Compound; Space group; Functional; Atomization energy per unit volume calculated with AFQMC [eV/Å³]
wurtzite-derived BeSiN₂; -; derived from r2SCAN and from AFQMC on cohesion (with the RPA's size correction); 0.710
WBeN₂; P6₃mc; derived from r2SCAN and from AFQMC on cohesion (with the RPA's size correction); 0.723
B₂O₃; Cmc2₁; derived from r2SCAN and from AFQMC on cohesion (with the RPA's size correction); 0.891
MgCN2; R-3m; derived from r2SCAN and from AFQMC on cohesion (with the RPA's size correction); 0.497
γ-B; -; derived from r2SCAN and from AFQMC on cohesion (with the RPA's size correction); 0.853
BeB₂O₄; P2₁/m; derived from r2SCAN and from AFQMC on cohesion (with the RPA's size correction); 0.914
ScBeON; Pca2₁; derived from r2SCAN and from AFQMC on cohesion (with the RPA's size correction); 0.659